{"formula": "NaAlSe2", "sg": "C2/m, monoclinic", "case": "neutral Se_{Na} defect, calculated in a cell of 48 atoms", "xc": "GGA-PBEsol", "total magnetic moment per cell [μ_B]": 1, "largest single-site spin moment (m_max) [μ_B]": 0.334}
{"formula": "RbCdInCl6", "sg": "P312, trigonal", "case": "neutral H_{i} defect, calculated in a cell of 27 atoms", "xc": "r²SCAN+D4", "total magnetic moment per cell [μ_B]": 1, "largest single-site spin moment (m_max) [μ_B]": 0.336}
{"formula": "Cd9Al2Zn13O24", "sg": "P3, trigonal", "case": "distant pair", "xc": "HSE06 hybrid DFT", "remark": "doubtful", "total magnetic moment per cell [μ_B]": 0.500, "largest single-site spin moment (m_max) [μ_B]": 0.046}
{"formula": "bismoclite (BiOCl)", "case": "neutral Va_{Cl} defect, calculated in a cell of 24 atoms", "xc": "r²SCAN+D3(BJ)", "total magnetic moment per cell [μ_B]": 0.994, "largest single-site spin moment (m_max) [μ_B]": 0.063}
{"formula": "W2MoVTe8", "sg": "P3m1, trigonal", "case": "neutral Va_{W} defect (site 1 of 2), calculated in a cell of 36 atoms", "xc": "r²SCAN+rVV10", "remark": "doubtful: the moment doesn't fit the electron count, so bands are partly filled on this k-mesh", "total magnetic moment per cell [μ_B]": 3.261, "largest single-site spin moment (m_max) [μ_B]": 1.231}
{"formula": "X1-Gd2SiO5", "case": "P_{Si} defect, 1 of 4 replaced", "xc": "r2SCAN meta-GGA", "total magnetic moment per cell [μ_B]": 55, "largest single-site spin moment (m_max) [μ_B]": 6.865}
{"formula": "Bi2Ge3O9", "sg": "P63/m, hexagonal", "case": "Zn_{Bi} defect, 1 of 4 replaced", "xc": "GGA-PBEsol", "remark": "doubtful: the moment doesn't fit the electron count, so bands are partly filled on this k-mesh", "total magnetic moment per cell [μ_B]": 0.777, "largest single-site spin moment (m_max) [μ_B]": 0.088}
{"formula": "Ca7CuPt2O12", "sg": "C2, monoclinic", "case": "Bi_{Pt} defect, 1 of 4 replaced", "xc": "GGA-PBEsol", "total magnetic moment per cell [μ_B]": 1, "largest single-site spin moment (m_max) [μ_B]": 0.539}
{"formula": "Cs2K2HgSb2", "sg": "R-3m, rhombohedral", "case": "Ag_{Hg} defect, 1 of 4 replaced", "xc": "BEEF-vdW", "total magnetic moment per cell [μ_B]": 0.999, "largest single-site spin moment (m_max) [μ_B]": 0.108}
{"formula": "rhombohedral LaGaO3", "sg": "R-3c, rhombohedral", "case": "K_{La} defect, 1 of 8 replaced", "xc": "r²SCAN+rVV10", "total magnetic moment per cell [μ_B]": 2, "largest single-site spin moment (m_max) [μ_B]": 0.152}
{"formula": "CdGaNO", "sg": "Pca21, orthorhombic", "case": "Hg_{Ga} defect, 1 of 8 replaced", "xc": "r²SCAN+rVV10", "total magnetic moment per cell [μ_B]": 1, "largest single-site spin moment (m_max) [μ_B]": 0.462}
{"formula": "2H-SiC", "sg": "P63mc", "case": "Au substituting for Si, 2.78% Au", "xc": "GGA-PBEsol", "remark": "doubtful: the moment doesn't fit the electron count, so bands are partly filled on this k-mesh", "total magnetic moment per cell [μ_B]": 1.222, "largest single-site spin moment (m_max) [μ_B]": 0.197}
{"formula": "CsNaPtAs2", "sg": "C2/c, monoclinic", "case": "neutral Va_{As} defect, calculated in a cell of 30 atoms", "xc": "r²SCAN+D3(BJ)-ATM", "total magnetic moment per cell [μ_B]": 1, "largest single-site spin moment (m_max) [μ_B]": 0.148}
{"formula": "Mg2Zn5Te7", "sg": "Imm2, orthorhombic", "case": "neutral Va_{Mg} defect, calculated in a cell of 28 atoms", "xc": "r2SCAN meta-GGA", "remark": "doubtful", "total magnetic moment per cell [μ_B]": 0.081}
{"formula": "AgGaP2Se6", "sg": "P-31c, trigonal", "case": "Cd_{Ga} defect, 1 of 4 replaced", "xc": "r²SCAN+D3(BJ)", "total magnetic moment per cell [μ_B]": 0.998, "largest single-site spin moment (m_max) [μ_B]": 0.141}
{"formula": "Zr2VCN2", "sg": "P3m1", "case": "neutral C vacancy, 24-atom cell", "xc": "HSE06 hybrid DFT", "remark": "doubtful", "total magnetic moment per cell [μ_B]": 0.326, "largest single-site spin moment (m_max) [μ_B]": 1.915}
{"formula": "Ti2FeAl3", "sg": "P63/mmc, hexagonal", "case": "Mn_{Fe} defect, Mn doping level: 25%", "xc": "LDA (VWN)", "remark": "doubtful", "total magnetic moment per cell [μ_B]": 0.001}
{"formula": "tetragonal SrCuO2", "case": "Ni_{Cu} defect, 1 of 8 replaced", "xc": "HSE12s", "remark": "doubtful", "total magnetic moment per cell [μ_B]": 1}
{"formula": "Li2TaNbO6", "sg": "Pmm2, orthorhombic", "case": "neutral Va_{O} defect (next to 2 Li and 2 Nb), calculated in a cell of 40 atoms", "xc": "r²SCAN50", "remark": "doubtful", "total magnetic moment per cell [μ_B]": 2}
{"formula": "K3TaSeTe3", "sg": "R3m", "case": "neutral Ta vacancy, 32-atom cell", "xc": "GGA-PBEsol", "total magnetic moment per cell [μ_B]": 1, "largest single-site spin moment (m_max) [μ_B]": 0.168}
{"formula": "Nb3Mn8In", "sg": "P3m1, trigonal", "case": "Ta_{Nb} defect (next to 1 In, 12 Mn and 3 Nb), 1 of 9 replaced", "xc": "GGA-PBEsol", "remark": "doubtful", "total magnetic moment per cell [μ_B]": 1.894}
{"formula": "CrGaF4", "sg": "C2/c, monoclinic", "case": "Pb_{Ga} defect, 1 of 6 replaced", "xc": "r2SCAN meta-GGA", "total magnetic moment per cell [μ_B]": 19, "largest single-site spin moment (m_max) [μ_B]": 2.719}
{"formula": "In3Ga5P5As3", "sg": "Pmm2, orthorhombic", "case": "neutral Va_{As} defect (next to 2 Ga and 2 In), calculated in a cell of 32 atoms", "xc": "r²SCAN+D3(BJ)", "remark": "doubtful", "total magnetic moment per cell [μ_B]": 0.333, "largest single-site spin moment (m_max) [μ_B]": 0.034}
{"formula": "α-NiMoO4", "sg": "C2/m", "case": "Ti substituting for Mo (site 1 of 2), 1 in 4", "xc": "r²SCAN+rVV10", "total magnetic moment per cell [μ_B]": 6, "largest single-site spin moment (m_max) [μ_B]": 1.622}